{"formula": "bare (1-102) surface of α-Al2O3", "case": "etch step Cl2(g) → Cl (on 1 Al) + Cl (on 1 O) (Cl2 breaking its Cl-Cl bond), 1.22 nm² slab model", "xc": "r²SCAN+rVV10", "Cl-Cl distance at the transition state (a bond that the reaction breaks) [Å]": 2.31}